Computed values

With HSE06, we obtain for a (10-11)-oriented slab of Rb2HfCl6 (about 12 Å thick ({111} on the underlying cubic axes)) a VBM depth below vacuum of 7.84 eV.
With rVV10, we obtain for Sn2PtSe6 (P-31m) a bulk modulus of 36 GPa.
Calculations on trigonal Ba5Nb4O15 (P-3m1, No. 164) with AM05 (remark: doubtful: it includes the strain energy of another functional's geometry) yield a ΔEf of -3.03 eV per atom.
Calculations on monoclinic RhBr3 (C2/m, No. 12) with HISS yield a computed bandgap of 3.30 eV.
Calculations on the (110) surface of Ti2MoSb (P4/mmm) (7.2 Å film) with HISS (remark: doubtful: it includes the strain energy of another functional's geometry) yield an E_surf of 1.64 J m⁻².
With HSE06, we obtain for a freestanding sheet of InAlSe3 a computed largest energy gap near the Fermi level of 1.900 eV and a computed HOMO-LUMO gap of 1.900 eV.
With HSE06, we obtain for monoclinic Cu2ZnSnSeTe3 (Cm, No. 8) (remark: doubtful) a computed bandgap of 0.48 eV.
With PBEsol, we obtain for the (100) surface of tetragonal PtAg3 (I4/mmm, No. 139) (8.1 Å film) a density of states N(E) averaged over approximately EF ± 0.2 eV of 0.313 states/eV per atom.
Calculations on the (10-10) surface of hexagonal PdNiGe (P-62m, No. 189) (5.4 Å film) with HSE06 yield a density of states N(E) averaged over approximately EF ± 0.2 eV of 0.287 states/eV per atom.
Calculations on tetragonal ordered Mg2Hf0.5Zr0.5FeRh4 (I4/mmm, No. 139) with SOGGA (remark: doubtful: it includes the strain energy of another functional's geometry) yield a ΔEf of -0.49 eV per atom.
Calculations on orthorhombic ZrPtSi2 (Cmcm, No. 63) with PBEsol yield a density of states N(E) averaged over approximately EF ± 0.4 eV of 0.253 states/eV per atom.
Calculations on neutral F_{i} in tetragonal Ba4P2S (I4_1/amd, No. 141) (28-atom cell) with AM05 (remark: doubtful: differences from other cells or methods may come from unequal k-meshes, smearings or other settings) yield a largest local spin magnetic moment μ_spin of 0.126 Bohr magnetons.
Calculations on triclinic Ca10LiIn (P-1, No. 2) with PBEsol yield a shear sound speed (polycrystalline) of 2.247 km s⁻¹ and a ΘD (elastic) of 224.5 K.
Calculations on the (100) surface of tetragonal Cs2AuBr7 (I4/mmm, No. 139) (4.0 Å film) with BLYP yield a VBM depth below vacuum of 4.97 eV.
Calculations on monoclinic ordered Cd0.5Hg0.125Zn0.375Se (Cm, No. 8) with N12-SX yield a computed largest energy gap near the Fermi level of 1.344 eV and a computed HOMO-LUMO gap of 1.344 eV.
With PBEsol, we obtain for a neutral Na vacancy (site 1 of 2) in RbK3Na2As2 (P3m1) (32-atom cell) a total spin magnetic moment of the cell of 1 Bohr magnetons and a largest local spin magnetic moment μ_spin of 0.123 Bohr magnetons.